With DFT-LDA, we obtain for MnIrPt6 [I4/mmm] (remark: doubtful: it includes the strain energy of another functional's geometry) a formation energy of -0.10 eV per atom. With PET-OMat-S (machine-learned potential), we obtain for CuMgSe2 [Cmc21] a formation energy of -0.54 eV per atom.